| formula | symmetry | system | functional | remark | highest zone-center phonon frequency [cm-1] |
|---|---|---|---|---|---|
| tetragonal In3Al2As5 | I-4m2, #119 | - | PET-OMAD-S (machine-learned potential) | without LO-TO splitting | 351 |
| cubic AgSn2 | Fm-3m, #225 | biaxially strained by +1.6% in the (111) plane, cell otherwise fixed | PET-OMAD-S (machine-learned potential) | without LO-TO splitting | 110 |
| tetragonal FePtNi | I4mm, #107 | - | r2SCAN meta-GGA | without LO-TO splitting | 273 |
| monoclinic Tl3TeBr | C2/m, #12 | biaxially strained by +3% in the (100) plane, cell otherwise fixed | HSE06 hybrid DFT | without LO-TO splitting | 93 |
| trigonal Co2ZnGe2 | P-3m1, #164 | - | r2SCAN meta-GGA | without LO-TO splitting | 298 |
| Ga2InN2As | P3m1 | - | PET-MAD-S 1.6 (machine-learned potential) | without LO-TO splitting | 624 |
| rhombohedral Cu5Sn | R32, #155 | - | DFT (PBEsol) | without LO-TO splitting | 236 |
| B1 yttrium nitride | - | sheared by +1.2% between the [001] and [110] axes | SG4 | without LO-TO splitting | 198 |
| TaRuNiAl | P4mm | - | DFT (PBEsol) | without LO-TO splitting | 325 |
| monoclinic Hf2Pt2ZnHg | C2/m, #12 | +0.8% isotropic strain within the (001) plane | SevenNet-l3i5 (machine-learned potential) | without LO-TO splitting | 212 |
| cubic ScNbRu4 | F-43m, #216 | - | PET-OMat-S (machine-learned potential) | without LO-TO splitting | 286 |
| orthorhombic Sr2CdPSb | Cmc21, #36 | - | r2SCAN meta-GGA | without LO-TO splitting | 234 |
| ilmenite-type calcium stannate | - | under uniaxial strain of -1% in the [11-20] direction | r2SCAN meta-GGA | without LO-TO splitting | 626 |
| monoclinic Sr2In3Sn | Cm, #8 | - | DFT (PBEsol) | without LO-TO splitting | 147 |
| monoclinic HfSnSe2Te2 | C2/m, #12 | - | r2SCAN+D3(BJ) | doubtful: it relaxed to a cell whose proportions differ from the given one's by over 8%; without LO-TO splitting | 203 |
| D022 NbPd3 | - | - | PET-OMat-S (machine-learned potential) | without LO-TO splitting | 196 |